DFT results

Compound & System & Theory & Remark & Charge state stable throughout the band gap of amorphous InGaZn4O7 [e] \\
\hline
interstitial gallium near the interface between amorphous Al2O3 and the underlying amorphous InGaZn4O7 & 4.7 Å into the amorphous Al2O3 from interface 1, bonded to 5 O at charge +3, bonded to 1 Al + 2 O at charge +1 & r²SCAN & one site in one model; shallow levels aren't counted & 3 \\